DFT results

Within r²SCAN+D3(BJ)-ATM, ordered Hf₀.₅Ti₀.₅O₂ (space group I4₁md, no. 109) is found to have a static dielectric constant of 183.6. Experimentally, Hf0.5Ti0.5O2 (Pbcn) has a static permittivity of 33.3 (ceramic, quenched (high) form).
Within r²SCAN+D3(BJ), Sn₃S₅Se (space group P3m1, no. 156) is found to have a density of 4.802 g/cm³, a mean distance to the nearest neighbour of 2.632 Å, a lattice constant a of 3.607 Å, a lattice constant c of 18.27 Å and a mean distance from the Sn site to its 6 nearest neighbours of 2.637 Å.
intermetallic AlSc₃Ru₂ (space group P4/mmm, no. 123) was studied in revTPSS, where its density of states within about 0.2 eV of the Fermi level equals 0.500 states/eV per atom.
Within r2SCAN meta-GGA, nickel indium germanide (Ni₃In₂Ge) (space group P6/mmm, no. 191) (-1.6% biaxial strain in the (11-20) plane) is found to have a theoretical band gap of 0.00 eV.
Within PET-OMat-S (machine-learned potential), Co3Ag2Al (space group C2/m) is found to have a lowest optical phonon at the zone centre (negative if imaginary) of 85.69 cm⁻¹.
yttrium nickel germanide (YNi₂Ge) (space group R3̄m, no. 166) was studied in DFT (PBEsol), where its elastic Debye temperature equals 330.9 K.
intermetallic PtAg (space group P3̄m1, no. 164) was studied in DFT (PBEsol), where its theoretical band gap equals 0.00 eV.
Within DFT (PBEsol), intermetallic TaNi₆In (space group P4/mmm, no. 123) is found to have a lowest optical phonon at the zone centre (negative if imaginary) of 115.4 cm⁻¹.
Within r2SCAN meta-GGA, RbInI2 (space group C2/c) is found to have a volume of 47.2 Å³/atom.
Sn₂Ge₂Te₅Se₃ (space group P1, no. 1) was studied in r2SCAN meta-GGA (remark: doubtful: it relaxed to a cell whose proportions differ from the given one's by over 8%), where its hole mass (harmonic mean over directions) equals 0.306 m_e, its shear modulus (Hill average) equals 8.63 GPa, its Young's modulus (Hill average) equals 22.57 GPa, its highest zone-centre vibration of the computed cell equals 278.8 cm⁻¹, its energy of mixing from SnGeSe4 and SnGeTe4 in the P-42c structure equals 6.217 meV/atom and its Poisson's ratio (Hill average) equals 0.307.
Ac₂SH₄ (space group R3̄m, no. 166) was studied in TM, where its theoretical band gap equals 2.77 eV.
In2GaSe3 (space group C2/m) was studied in r²SCAN+rVV10, where its volume equals 27.7 Å³/atom.
Ca₂Sr₂RbCs₃As₄ (space group Fmm2, no. 42) was studied in rev-vdW-DF2, where its formation energy equals -0.86 eV/atom.
Within DFT (PBEsol), ordered In₀.₅Al₀.₅S (space group I4/mcm, no. 140) is found to have a density of states within about 0.2 eV of the Fermi level of 0.057 states/eV per atom, a shear modulus (Hill average) of 26.88 GPa, a Young's modulus (Hill average) of 66.00 GPa, an elastic constant C11 of 74.27 GPa, an elastic constant C12 of 24.50 GPa and an elastic constant C13 of 11.66 GPa.
Within WC, ordered Mg₀.₅Zn₀.₅O (space group P4/nmm, no. 129) (at 2 GPa) is found to have a volume of 9.5 Å³/atom.
Within DFT (PBEsol), intermetallic Ca₂ZnGa (space group Fm3̄m, no. 225) (on the lattice of Ca2AuGa) is found to have a lowest optical phonon at the zone centre (negative if imaginary) of 80.39 cm⁻¹, an electron-phonon coupling constant λ of 0.564 and an electrons' mean free path at 300 K of 5.488 nm.
LiO₄Cl (space group I4̄2m, no. 121) was studied in HSE06 hybrid DFT (remark: doubtful: it relaxed to a cell whose proportions differ from the given one's by over 8%), where its theoretical smallest direct gap equals 8.828 eV.
Within DFT-LDA, SnSeTe (space group P3̄m1, no. 164) (+1.5% biaxial strain in the (0001) plane) is found to have an energy relative to the unstrained cell of 1.338 meV/atom and a mean in-plane stress, positive in tension of 0.567 GPa.
Within sX-LDA, BiAsSe₃ (space group R3m, no. 160) (at 3 GPa) is found to have a volume of 23.2 Å³/atom.
intermetallic ScCoZn (space group Imma, no. 74) was studied in DFT (PBEsol), where its formation energy equals -0.34 eV/atom.
Within SevenNet-l3i5 (machine-learned potential), RuCu (space group Amm2) is found to have a formation energy of 0.27 eV/atom.
Within r²SCAN-L, ZrSiC2 (space group Cm) is found to have an electron effective mass of 0.53 m_e.
Within HSE06 hybrid DFT, MnCoP4 (space group P2/m) is found to have a formation energy of -0.30 eV/atom.
intermetallic ZrMg₂Ga (space group I4/mmm, no. 139) was studied in DFT-LDA, where its formation energy equals -0.09 eV/atom.
Within vdW-DF2, ruthenium gallium phosphide (Ru₂GaP) (space group P4/mmm, no. 123) is found to have a bulk modulus of 163 GPa.
TiSi₄C₅ (space group I4̄m2, no. 119) was studied in DFT (PBEsol), where its elastic constant C33 equals 353.3 GPa, its elastic constant C44 equals 82.92 GPa, its Poisson's ratio (Hill average) equals 0.287, its longitudinal speed of sound in a polycrystal equals 10.13 km/s, its transverse speed of sound in a polycrystal equals 5.543 km/s and its elastic Debye temperature equals 831.4 K.
Al₂In₂AsBi₃ (space group Pmm2, no. 25) was studied in SevenNet-l3i5 (machine-learned potential), where its formation energy equals -0.03 eV/atom.
Within r²SCAN+D3(BJ), Rh₂Cl₂IBr₃ (space group P1, no. 1) is found to have a volume of 26.2 Å³/atom.
intermetallic YHfIr₂Al (space group I4̄m2, no. 119) was studied in BEEF-vdW, where its formation energy equals -0.86 eV/atom.
Within HSE06 hybrid DFT, Ga₂In₂NP₂As (space group Pmm2, no. 25) is found to have a volume of 20.7 Å³/atom.
Within vdW-DF3-opt1, intermetallic NbIr₂Al (space group Fm3̄m, no. 225) is found to have a density of states within about 0.2 eV of the Fermi level of 1.421 states/eV per atom and a mean Fermi velocity of 2.317 10⁵ m/s.
zinc nickel phosphide (ZnNiP) (space group I4/mmm, no. 139) was studied in HSE06 hybrid DFT, where its density of states within about 0.2 eV of the Fermi level equals 0.168 states/eV per atom.